Calculated properties

Compound & Symmetry & Theory & Remark & Energy of formation [eV per atom] \\
\hline
tetragonal TiPtPdZn & I4̄m2, No. 119 & PET-OMat-S (machine-learned potential) & - & -0.74 \\
tetragonal Ga₂PBi & I4̄2d, No. 122 & PET-MAD-S 1.6 (machine-learned potential) & - & -0.20 \\
rhombohedral lanthanum zinc titanate & R3̄, No. 148 & LDA & - & -3.38 \\
ZnCdSSe & Pmc21 & r²SCAN+D3(BJ)+SOC & - & -0.85 \\
hexagonal BaCdSn & P6₃/mmc, No. 194 & PBEsol & - & -0.58 \\
hexagonal La₂CdCuSi₂ & P6̄m2, No. 187 & PBEsol & - & -0.55 \\
tetragonal RbAgZnO₂ & I4mm, No. 107 & BLYP & - & -0.91 \\
In3AuSb4 & I-42m & SCAN & doubtful: it includes the strain energy of another functional's geometry & -0.10 \\
rhombohedral CdGa₄P₄Se & R3m, No. 160 & PET-OMat-S+D3(BJ) (machine-learned potential) & - & -0.39 \\
monoclinic ordered Hf₀.₅Zr₀.₅O₂ & Pc, No. 7 & PBEsol & - & -3.54 \\
monoclinic CsRb₃HFBr₂ & Pm, No. 6 & PBEsol & - & -1.61 \\
orthorhombic MgHg₂ZnTe₂S₂ & Fmm2, No. 42 & PBEsol & - & -0.47 \\
Na2AcLaSe4 & P2/m & PBEsol & - & -1.71 \\
rhombohedral Sc₂InC & R3m, No. 160 & RPA@r²SCAN & - & -0.62 \\
rhombohedral Ca₂AuN & R3m, No. 160 & PET-MAD-S 1.6 (machine-learned potential) & - & -0.89 \\
orthorhombic Zr₃Pt₃GeSi₂ & Imm2, No. 44 & PBEsol & - & -1.06 \\